We ran PET-OMAD-S (machine-learned potential) on Al4N3As in R-3m and found that its E_f is -0.84 eV atom⁻¹.